At the r²SCAN+rVV10 level, the band of the N-H stretch of hydrogen-bonded NH bonded to two Si (2 modes per cell) on amorphous Si3N4 with 4.3 F and 4.3 NH per nm² (1.2 nm² cell) (remark: not checked against measurements; one small patch, and a learned potential made the glass) shows an infrared intensity (per cell, field normal to the surface) of 26 km/mol.
According to r²SCAN+rVV10, the band of the bend of SiH bonded to two Ge and Si (2 modes per cell) at the reacting site after the step PH3(g) → PH2* + H* (at the two atoms of one dimer (bare Si and bare Si)) on clean Si$_{0.25}$Ge$_{0.75}$(001) (2 × 1) (lateral cell size 2.5 nm²) (remark: not checked against measurements; the product may have lower forms) has an infrared intensity (per cell, field normal to the surface) of 0.2 km/mol.
According to DFT-PBEsol, the band of the antisymmetric deformation of CH3 bonded to N (4 modes per cell) at the reacting site before the step SiMe3* → SiMe2* + Me* (earlier: SiMe3(NMe2) dissociates at its bond to NMe2) on pristine Al(111) (lateral cell size 1.1 nm²) (remark: not checked against measurements) has an infrared intensity (per cell, field normal to the surface) of 6.7 km/mol.
According to rev-vdW-DF2, the band of the O-H stretch of OH bonded to Si (2 modes per cell) at the reacting site after the step La-O-H* + HfCl4 → La-O-HfCl3* + HCl (earlier: LaCp3 binds at O-H and loses Cp as CpH, then H2O replaces the grafted group's Cp with OH, releasing CpH (twice)) on α-cristobalite SiO2(101) with 4.9 single silanols per nm² (1.6 nm² cell) (remark: not checked against measurements; the product may have lower forms) has an infrared intensity (per cell, field normal to the surface) of 17 km/mol.
According to rev-vdW-DF2, the band of the Al-N stretch of NH2 bonded to Al (2 modes per cell) at the reacting site before the step N-H* + SiMe3(NMe2) → N-SiMe3* + HNMe2 on AlN(10-10) with 1 ML NH$_2$ atop surface Al and 1 ML H atop surface N (one per site) (lateral cell size 0.9 nm²) (remark: not checked against measurements) has an infrared intensity (per cell, field normal to the surface) of 41 km/mol.
According to rev-vdW-DF2, the band of the O-H stretch of OH bonded to Al and Hf (the lower in wavenumber of 2 such; one mode per cell) at the reacting site after the step O-H* + HfCl4 → O-HfCl3* + HCl on hydroxylated (1-102) face of α-Al$_2$O$_3$ with 4.1 singly coordinated and 4.1 multiply coordinated OH groups per nm² (lateral cell size 1.2 nm²) (remark: not checked against measurements; the product may have lower forms) has an infrared intensity (per cell, field normal to the surface) of 0.8 km/mol.
At the DFT-PBEsol level, the band of the skeletal bend at CH bonded to two C and Ru (mixed with the bend of CH bonded to two C and Ru; skeletal bend at Ru bonded to two C and 9 Ru; the higher in wavenumber of 2 such; one mode per cell) at the reacting site after the step C5H5* → C5H4* + H* (earlier: Cp is adsorbed alone) on pristine Ru(0001) (lateral cell size 1.0 nm²) (remark: not checked against measurements; the product may have lower forms) shows an infrared intensity (per cell, field normal to the surface) of 0.0 km/mol.
At the DFT-PBEsol level, the band of the bend of NH bonded to three Ti (mixed with the symmetric Ti-N stretch of NH bonded to three Ti; Ti-N stretch of NH bonded to three Ti; the 2nd highest in wavenumber of 3 such; 10 modes per cell) on TiN(111), with a full layer of NH in the places of the next N (0.9 nm² cell) (remark: not checked against measurements; an idealized termination; less sure, as it couples to atoms that were held) shows an infrared intensity (per cell, field normal to the surface) of 0.0 km/mol.
At the rev-vdW-DF2 level, the band of the scissor of NH2 bonded to two Hf (one mode per cell) at the reacting site after the step N-H* + MoO2Cl2 → N-MoO2Cl* + HCl on aminated monoclinic HfO2(001), with 3.8 bridging NH2 and 3.8 bridging OH per nm² (1.1 nm² cell) (remark: not checked against measurements; the product may have lower forms) shows an infrared intensity (per cell, field normal to the surface) of 11 km/mol.
According to DFT-PBEsol, the band of the Ga-Cl stretch of Cl bonded to Ga (3 modes per cell) on GaN(0001), with three Cl for every four top Ga atoms (1.0 nm² cell) (remark: not checked against measurements; the slab has an unscreened polarization field; less sure, as it couples to atoms that were held) has an infrared intensity (per cell, field normal to the surface) of 37 km/mol.
According to r²SCAN+rVV10, the band of the C-H stretch of CH3 bonded to C (mixed with the C-H stretch of CH2 bonded to C and two Rh; the higher in wavenumber of 2 such; one mode per cell) at the reacting site before the step Et* + H* → C2H6 (earlier: C2H6 dissociates at a bond to H) on pristine Rh(111) (lateral cell size 1.0 nm²) (remark: not checked against measurements) has an infrared intensity (per cell, field normal to the surface) of 7.9 km/mol.
At the DFT-PBEsol level, the band of the skeletal bend at N bonded to two C and Hf (mixed with the skeletal bend at Hf bonded to three N and Si; the 3rd highest in wavenumber of 3 such; 2 modes per cell) at the reacting site after the step Si-H* + Hf(NEt2)4 → Si-Hf(NEt2)3* + HNEt2 on Si(100)-(2×1), with one H on each dimer atom (1.2 nm² cell) (remark: not checked against measurements; the product may have lower forms; rough, from few k-points) shows an infrared intensity (per cell, summed over both in-plane directions) of 5.8 km/mol.
At the r²SCAN+rVV10 level, the band of the O-H stretch of weakly hydrogen-bonded OH bonded to Hf and two La (one mode per cell) at the reacting site after the step O-H* + O-HfCl3* → (O)2HfCl2* + HCl (earlier: HfCl4 binds at O-H and loses Cl as HCl) on La$_2$O$_3$(0001) (hexagonal, hydroxylated, 10.0 OH/nm²) (lateral cell size 1.2 nm²) (remark: not checked against measurements; one of several forms of this termination; the product may have lower forms) shows an infrared intensity (per cell, field normal to the surface) of 1.1 km/mol.
At the DFT-PBEsol level, the band of the Zn-C stretch of CH2 bonded to C and Zn (mixed with the Ga-O stretch of O bonded to Ga, In and Zn; one mode per cell) at the reacting site before the step O-H* + O-ZnEt* → (O)2Zn* + C2H6 (earlier: ZnEt2 binds at O-H and loses Et as C2H6) on a-InGaZnO$_4$ with 6.9 surface OH sites per nm² (lateral cell size 1.2 nm²) (remark: not checked against measurements; one small patch, and a learned potential made the glass) shows an infrared intensity (per cell, field normal to the surface) of 4.1 km/mol.
According to DFT-PBEsol, the band of the bend of OH bonded to three Mg (mixed with the bend of OH bonded to Hf and three Mg; the 3rd highest in wavenumber of 4 such; 3 modes per cell) at the reacting site after the step O-H* + Hf(NMe2)4 → O-Hf(NMe2)3* + HNMe2 on hydroxylated MgO(111), with 13.1 bridging OH per nm² (0.9 nm² cell) (remark: not checked against measurements; the product may have lower forms) has an infrared intensity (per cell, field normal to the surface) of 20 km/mol.
At the rev-vdW-DF2 level, the band of the bend of SiH bonded to two C and Si (the lower in wavenumber of 2 such; one mode per cell) beside the reacting site before the step C2H2(g) → C2H2* (at the two atoms of one dimer (bare Si and bare Si)) on otherwise H-covered 3C-SiC(001)-2×1 (1.5 nm² cell) (remark: not checked against measurements; less sure, as it couples to atoms that were held) shows an infrared intensity (per cell, field normal to the surface) of 0.4 km/mol.